Simulation summary

rutile magnesium difluoride (space group #136), interstitial H atom by DD-RSH-CAM → r_min(H–F), charge state q = +1 1.09 angstrom, r_min(H–Mg), charge state q = -1 1.88 angstrom